First-principles data

Within HSE06@PBE, chalcopyrite MgSiN2(110) [#122] (film 9.8 angstroms in thickness) is found to have a calculated band gap of 3.9 eV. Measurements on bulk MgSiN2 (Pna21) find a band gap of 5.6 eV (X-ray emission and absorption).
A neutral C interstitial in 15R-SiC [R3m] (40-atom cell, C-rich) was studied in PBE+D3(BJ) (remark: doubtful: it includes the strain energy of another functional's geometry), where its formation energy equals 6.4 eV.
A sheet of Bi5SbTe9 [Cm] (1 layer) was studied in PBE0@PBE, where its ionization energy equals 5.8 eV.
D022-TiGa3(100) [#139] (film 5.7 angstroms in thickness) was studied in DFT-PBEsol (remark: doubtful: it includes the strain energy of another functional's geometry), where its surface energy equals 1.7 J/m2.